Computed values

RbAlS₂ (Ama2, No. 40) by PET-OMat-S+D3(BJ) (machine-learned potential) => lowest zone-center optical phonon frequency (negative if imaginary) 30.14 cm⁻¹
C24H16S2 (P21/c), at 2 GPa by HSE06+D3 => maximum first-shell C–neighbour separation r_max 1.490 Å, relative volume variation -11.12 %
LaMg5Ga2 (Immm) by WC => atomic volume 22.9 Å3/atom
Mg4SSe2Te (C222), P-4m2 order by HSE06 => calculated band gap 2.81 eV
Zn3N2 (P63/mmc) by PBEsol => theoretical density 6.424 g/cm3, mean nearest-neighbour distance 2.017 Å, a-axis lattice constant 3.362 Å, c lattice constant 11.84 Å, first-shell ⟨d⟩ at the Zn site 2.073 Å; vs experiment: Zn3N2 (cubic, Ia-3): density = 6.22 g/cm³ (298 K)
Mn2Ir3Ge (P-3m1), at 6 GPa by LDA => atomic volume 13.2 Å3/atom
TiCo₄Ge₃ (I4/mmm, No. 139) by PBEsol => D(E) averaged from about 0.2 eV below to about 0.2 eV above E_F 0.908 states/eV per atom, spin polarization near E_F -47.66 %, G_H 30.69 GPa, VRH-averaged elastic modulus E 87.17 GPa, elastic modulus C11 265.4 GPa, elastic modulus C12 118.0 GPa
Cd₄Te₃Se (P4̄3m, No. 215), +0.8% biaxial strain in the (001) plane by B3LYP => calculated band gap 1.61 eV
Cu2CoCl4 (I-42m) by PBEsol => formation energy from the elements -0.50 eV per atom
ScCoTiSi₂ (C2/m, No. 12) by r2SCAN => D(E) averaged from about 0.2 eV below to about 0.2 eV above E_F 0.535 states/eV per atom
InSc₃N₄ (R3m, No. 160), +3.6% biaxial strain in the (0001) plane, other dimensions held by HSE06 => calculated band gap 2.54 eV
FeSn₄ (P4/mcc, No. 124), +1.5% biaxial strain in the (001) plane by PBEsol => atomic volume 22.3 Å3/atom